First-principles data

the reaction P2* → 2 P* on Ru(10-15)
functional: RPBE//rev-vdW-DF2
remark: not checked against measurements
reaction energy (each species adsorbed separately): -1.77 eV